Crystal; System; Method; Remark; Result
amorphous phase of In-Ga-Zn-O with 1:3:2 cation stoichiometry; "Ga atom (neighbours O at 1.83, 1.88, 1.95 and 2.07 Å; nearest metal Ga at 2.99 Å; 1.67 Å from the defect) at an O vacancy (charge +1; the missing O was bonded to 3 Ga; nearest metals Ga at 1.7 Å, Ga at 1.7 Å, Zn at 3.1 Å, Ga at 3.3 Å and Zn at 3.3 Å)"; HSE06 on r2SCAN geometries; "not checked against measurements; a learned potential made the glass; this method's Ga and In couplings were 30 to 70% too small in two measured radicals; the isotropic part lacks core polarization; this form is never the stable one in HSE06"; "Ga-69 isotropic HFCC 298 MHz; ⁶⁹Ga principal hyperfine coupling (smallest in magnitude) 271 MHz; ⁶⁹Ga hyperfine tensor eigenvalue of second-largest magnitude 273 MHz; ⁶⁹Ga HFC tensor principal value of greatest magnitude 349 MHz"
gaseous MoO2HCl⁻; doublet, anion of: chlorohydridodioxomolybdenum; ωB97X-D3(BJ); -; "Hirshfeld spin on H 0.02; Hirshfeld spin on Cl 0.09"
amorphous Si3N4 with 4.3 NH2 and 4.3 NH per nm²; reaction NH2* + OctPO3H2 → C8H18O3P* + NH3 (OctPO3H2 = octylphosphonic acid), 2.33 nm² cell; ωB97M-V//r2SCAN+rVV10; "not checked against measurements; its edge-sharing tetrahedra may be unusually reactive; one patch of a glass that a learned potential made; the slab has a lower form"; ΔE, separated reactants → separated products, annealed surface -1.62 eV
zinc(II) oxide; F at an interstitial site (F_{i}), charge state -1; GGA-PBEsol; -; "F–O distance (4th to 6th nearest O atoms) 2.50 Å; bond-stretching force constant k between F and its 4th through 6th closest O atoms 3.6 eV/Å²"
substitutional S on one Si site 1.5 Å below the Si-terminated IrSi(011) surface; b < a < c setting, S relaxes off-site; r2SCAN+rVV10 on rescaled rev-vdW-DF2 geometries; the same calculation in rev-vdW-DF2 missed its lab check on pure metals; substitutional formation energy E_f (μ_S from gaseous H2S minus H2, μ_Si from bulk solid Si) 1.40 eV
bare monoclinic HfO2(001); ordered monolayer of the carboxylic acid C9H18O2 (R-COOH → RCOO* + H*, R = octyl, H* on a surface anion), 3.79 molecules per nm², 1 per cell; rev-vdW-DF2; "this kind of calculation missed its lab check; such tilts were far too large; includes a rearrangement of the surface"; tail tilt angle θ from the surface normal 50 degrees
regular As-As bond with added F near the interface of Al2O3 on As-terminated In0.5Ga0.5As(001); 1.2 Å deep in In0.5Ga0.5As, interface 1, top As-terminated In0.5Ga0.5As(001)/Al2O3 interface; HSE; "one site in one model; the passivant doesn't stay bonded at the defect"; "net spin polarization N↑ − N↓ in charge state -1 0.00 μB; shortest bond length of the F atom, to Al, charge state -1 1.779 Å; net atomic charge on the F atom from IAO population analysis, charge state -1 -0.51 e"
reaction Ru(Me-amd)* + O* → Ru* + CH3NC(CH3)(O)NCH3* on Ru(10-11); Me-amd: N,N'-dimethylacetamidinate; harmonic transition-state theory on rev-vdW-DF2; this method missed its lab check on barriers; "log10 of the forward rate constant in site⁻¹ s⁻¹ at 200 °C and unit coverages -11.0; log10 of the forward rate constant in site⁻¹ s⁻¹ at 300 °C and unit coverages -6.7; log10 of the forward rate constant in site⁻¹ s⁻¹ at 400 °C and unit coverages -3.8; log10 of the reverse rate constant in s⁻¹ at 300 °C, per site at unit coverages 1.9"
the reaction Me-amd* + H2O2* → HMe-amd* + OOH* on Rh(111); HMe-amd: N,N'-dimethylacetamidine, Me-amd: N,N'-dimethylacetamidinate; harmonic transition-state theory on RPBE//rev-vdW-DF2; further bonds break past the saddle; "log10 of the forward rate constant in site⁻¹ s⁻¹ at 200 °C and unit coverages 9.2; log10 of the forward rate constant in site⁻¹ s⁻¹ at 300 °C and unit coverages 9.7; log10 of the forward rate constant in site⁻¹ s⁻¹ at 400 °C and unit coverages 10.1"
amorphous indium zinc oxide with an atomic In:Zn ratio of 1:3; "O atom (bonded to 2 In and 2 Zn; 3.22 Å from the defect) at interstitial H (charge +1; as a hydroxyl; nearest metals Zn at 2.4 Å, Zn at 2.5 Å, Zn at 2.5 Å, Zn at 2.5 Å and In at 2.6 Å)"; LAK on r2SCAN geometries; "such values missed their lab check; a learned potential made the glass"; ¹⁷O QCC (C_Q) -1.19 MHz
gallium antimonide; Mg incorporated on the Ga sublattice (Mg_{Ga}), BTE-RTA, T = 300 K, q = -1, n_def = 1e20 cm⁻³, carrier-phonon scattering not included; HSE06 (partly with r2SCAN force constants) + T-matrix and Boltzmann transport; "the same calculation in r2SCAN missed its lab check on dopants that give free carriers; the defect's scattering is probably a little low"; "50% accumulation frequency of the lattice thermal conductivity 1.1 THz; phonon mean free path at 50% cumulative thermal conductivity 460 nm"
α-cristobalite SiO2(101) surface with 4.9 single silanol groups per nm²; "band of the bend of CH bonded to two C and Hf (mixed with the C-C stretch of CH bonded to two C and Hf; the 3rd highest in wavenumber of 5 such; 2 modes per cell) at the reacting site after the step O-H* + Hf(MeCp)2Me(OMe) → O-Hf(MeCp)2(OMe)* + CH4, simulation cell of 1.6 nm²"; GGA-PBEsol; "not checked against measurements; the product may have lower forms"; IR intensity per cell with the field normal to the surface 15 km/mol
low-density a-InGaZnO4 (ρ = 4.75 g/cm³); "In atom (neighbours O at 2.05, 2.07, 2.10, 2.17 and 2.35 Å; nearest metal Zn at 2.91 Å; 4.66 Å from the defect) at interstitial H (charge 0; as H on metal; nearest metals Zn at 1.7 Å, Ga at 2.0 Å, Zn at 3.3 Å, Zn at 3.7 Å and In at 3.7 Å)"; r²SCAN; "a learned potential made the glass; the structure isn't a minimum in HSE06; this method's Ga and In couplings were 30 to 70% too small in two measured radicals; the isotropic part lacks core polarization; this form is never the stable one in HSE06"; "isotropic part of the ¹¹⁵In hyperfine tensor -54.0 MHz; smallest-magnitude principal value of the ¹¹⁵In hyperfine tensor -51.3 MHz; A_mid(¹¹⁵In) (hyperfine principal value of intermediate magnitude) -54.1 MHz; principal ¹¹⁵In hyperfine coupling constant of greatest magnitude -56.6 MHz"
amorphous TiO2 with 4.1 OH per nm²; "reaction O-H* + Hf(NMe2)4 → O-Hf(NMe2)3* + HNMe2 (Hf(NMe2)4 = tetrakis(dimethylamido)hafnium) at a full inhibitor layer of bis(dimethylamino)dimethylsilane (bound by SiMe2(NMe2)2 + H* → SiC4H12N* + C2H7N; 2.0 per nm²), less one molecule per cell,, 1.46 nm² cell"; r2SCAN+rVV10; "an unconfirmed saddle; one patch of a glass that a learned potential made"; "r‡(H–N) for the reacting atoms 1.94 Å; r‡(Hf–O) for the reacting atoms 2.34 Å; r‡(O–H) for the reacting atoms 0.98 Å; r‡(Hf–N) for the reacting atoms 2.16 Å"
reaction HF* → F* + H* on Mo/N-terminated β-Mo2N(001); -; r2SCAN+rVV10//rev-vdW-DF2; the same calculation in rev-vdW-DF2 missed its lab check; "intrinsic activation energy of the surface step, from the adsorbed reactant 0.06 eV; E_TS − E(gas-phase reactant) -0.54 eV"
cleavage of hydrogen from surface-bound SiH2OH, with SiHOH and H both staying adsorbed, on tetragonal MoSi2(112) terminated by silicon; -; harmonic transition-state theory on r2SCAN+rVV10//rev-vdW-DF2; "the same calculation in rev-vdW-DF2 missed its lab check on barriers; the barrier may be too low, as DFT didn't follow the whole path"; "log10 k_f(200 °C) in s⁻¹ 5.5; log10 k_f(300 °C) in s⁻¹ 6.8; log10 k_f(400 °C) in s⁻¹ 7.8; log10 of the reverse rate constant in s⁻¹ at 300 °C, per site at unit coverages 3.8"
amorphous gallium zinc oxide with an atomic Ga:Zn ratio of 1:2; "Zn atom (bonded to 4 O; 2.72 Å from the defect) at interstitial H (charge +1; as a hydroxyl; nearest metals Zn at 2.5 Å, Zn at 2.5 Å, Zn at 2.7 Å, Zn at 2.9 Å and Zn at 3.2 Å)"; r²SCAN; "such values missed their lab check; a learned potential made the glass; includes a lasting rearrangement of the glass"; "⁶⁷Zn NQCC (C_Q) 19.6 MHz; quadrupolar asymmetry parameter η_Q 0.31"
Pnma Ru2Si(010) with a flat, clean surface; 1×1 lateral periodicity; r²SCAN; not checked against measurements; electron interband reflection coefficient 0.57
nitrided SiO2 on Si(001); "Si atom (bonded to 2 O at 1.61 to 1.66 Å, 1 N at 1.74 Å and 1 Si at 2.36 Å; 1.1 Å into the amorphous SiO2 from the interface) in a stack"; HSE; one small model of the interface; IAO atomic charge of silicon in the electronic ground state 1.34 e
amorphous SiO2 with an amorphous HfO2 overlayer; "interstitial H (charge -1; 3.0 Å into the amorphous HfO2 from the interface; nearest its centre are H at 0.0 Å, Hf at 1.9 Å and Hf at 2.0 Å) in a stack"; PBEsol on HSE06 geometries; "atoms' shifts narrowly missed their lab check; one small model of the interface"; "defect-induced Hf 4f BE shift in the initial-state approximation (one atom, 1.9 Å from the defect center) -0.47 eV; defect-induced Hf 4f BE shift in the initial-state approximation (one atom, 2.0 Å from the defect center) -0.17 eV; initial-state O 1s binding-energy shift caused by the defect (one atom 2.3 Å from the defect's centre, the 4th highest in value of 4 sorts there) -0.47 eV; change in O 1s binding energy on introducing the defect (initial-state model, single-atom value, 3rd highest among 4 kinds of site 2.3 Å from the defect centre) -0.41 eV; initial-state O 1s BE shift due to the defect for the atom with the 2nd highest of 4 distinct values 2.3 Å from its center -0.32 eV; initial-state ΔBE(O 1s) due to the defect (single atom, highest ΔBE of 4 site types 2.3 Å from defect center) -0.17 eV"
[Hf(OH)6]²⁻ + H2O2 ⇌ [Hf(O2)(OH)4(H2O)]²⁻ + H2O in water; ligand, in any protonation state: peroxide; PBE0-D3(BJ)/SMD//B3LYP-D4 with 12 explicit outer waters; "not checked against measurements, and ωB97M-V/SMD's mean absolute error on binding constants is 1.8 log units; a structure keeps a stray imaginary mode"; log_10 K (25 °C) 5.0
interstitial H in amorphous In2O3; 180-atom sample no. 7, Fermi level at the conduction band minimum, against ½H2; HSE06 (relaxed in HSE06); "a learned potential made the glass; the activation energy is too high, to judge by measurements"; E_f + E_m (lowest formation energy, long-range migration barrier), q = +1 -0.23 eV
amorphous Al2O3 surface with 7.2 OH groups per nm²; "band of the O-H stretch of OH bonded to two Al (the 3rd highest in wavenumber of 3 such; one mode per cell), simulation cell of 1.1 nm²"; rev-vdW-DF2; "not checked against measurements; one small patch, and a learned potential made the glass"; IR intensity per cell with the field normal to the surface 75 km/mol
isolated Lu⁰–Os⁰ atom pair; lowest state identified, spin-unrestricted SCF; scalar-relativistic r2SCAN; -; net unpaired electron count at an internuclear distance of 2 Å 1